DFT results

We ran the Wannier-Mott model (on r²SCAN's masses and permittivity) on chalcopyrite magnesium silicon phosphide in I-42d (remark: by the Wannier-Mott model) and found that its calculated exciton binding energy included in the optical gap is 0.04 eV.

We ran the Wannier-Mott model (on r²SCAN's masses and permittivity) on LiGe2N3 in Cmc21 (remark: by the Wannier-Mott model) and found that its calculated exciton binding energy included in the optical gap is 0.13 eV.

We ran the Wannier-Mott model (on r²SCAN's masses and permittivity) on SnB4S7 in Pmn21 (remark: by the Wannier-Mott model) and found that its calculated exciton binding energy included in the optical gap is 0.12 eV.

We ran the Wannier-Mott model (on r²SCAN's masses and permittivity) on Sr2AgTaO6 in P21/m (remark: by the Wannier-Mott model) and found that its calculated exciton binding energy included in the optical gap is 0.20 eV.

When CuAu-I ordered InGaAs2 in P-4m2 is calculated with the Wannier-Mott model (on r²SCAN's masses and permittivity) (remark: by the Wannier-Mott model), the calculated exciton binding energy included in the optical gap is 0.00 eV.

We ran the Wannier-Mott model (on r²SCAN's masses and permittivity) on ordered CdSn0.5Si0.5N2 in Pmn21 (remark: by the Wannier-Mott model) and found that its calculated exciton binding energy included in the optical gap is 0.04 eV.

When Zn2SnGeN4 in Pmn21 is calculated with the Wannier-Mott model (on r²SCAN's masses and permittivity) (remark: by the Wannier-Mott model), the calculated exciton binding energy included in the optical gap is 0.03 eV.

We ran the Wannier-Mott model (on r²SCAN's masses and permittivity) on NaTlO2 in R-3m (remark: by the Wannier-Mott model) and found that its calculated exciton binding energy included in the optical gap is 0.14 eV.

When Cd2ZnS3 in Cmc21 is calculated with the Wannier-Mott model (on r²SCAN's masses and permittivity) (remark: by the Wannier-Mott model), the calculated exciton binding energy included in the optical gap is 0.06 eV.

We ran the Wannier-Mott model (on r²SCAN's masses and permittivity) on wurtzite gallium nitride in P63mc (remark: by the Wannier-Mott model) and found that its calculated exciton binding energy included in the optical gap is 0.06 eV.

When ordered Sc0.5Ga0.5N in Pmc21 is calculated with the Wannier-Mott model (on r²SCAN's masses and permittivity) (remark: by the Wannier-Mott model), the calculated exciton binding energy included in the optical gap is 0.11 eV.

We ran the Wannier-Mott model (on r²SCAN's masses and permittivity) on Ag2HgGeTe4 in I-4 (remark: by the Wannier-Mott model) and found that its calculated exciton binding energy included in the optical gap is 0.00 eV.

When NaTlS3 in Cm is calculated with the Wannier-Mott model (on r²SCAN's masses and permittivity) (remark: by the Wannier-Mott model), the calculated exciton binding energy included in the optical gap is 0.12 eV.

When AlGeSe in R-3m is calculated with the Wannier-Mott model (on r²SCAN's masses and permittivity) (remark: by the Wannier-Mott model), the calculated exciton binding energy included in the optical gap is 0.02 eV.